Computed values

DFT (PBE) run on Re2V5B8 [Immm, no. 71] finished: density = 8.72 g/cm³, energy relative to competing phases = 14 meV atom⁻¹, Fermi-level density of states = 0.41 per eV per atom
DFT (PBE) run on PtLuHo [P-62m, no. 189] (remark: 4f moments left out) finished: total magnetic moment per atom = 0.00 μ_B/atom
r2SCAN meta-GGA run on Gd2Li2KAs3 [P-6m2, no. 187] finished: elastic shear modulus = 29.4 GPa, modulus of elasticity = 72 GPa
r2SCAN meta-GGA run on BeAgKF5 [C2/c, no. 15] finished: max. atomic moment = 0.50 Bohr magnetons, J_s = 0.00 T, FM stabilisation energy against the most favourable competing order = -104 meV per magnetic atom
HSE06 hybrid DFT run on P2SeS2 [P43212, no. 96] finished: calculated E_gap = 2.82 eV
r2SCAN meta-GGA run on ZrTaC2 [R-3m] finished: total magnetic moment per atom = 0.00 μ_B/atom
r2SCAN+rVV10 run on MnCaNI [P-3m1, no. 164] finished: heat of formation = -0.99 eV per atom
r2SCAN meta-GGA run on PaMnSi2 [Pnma] finished: total magnetic moment per atom = 0.00 μ_B/atom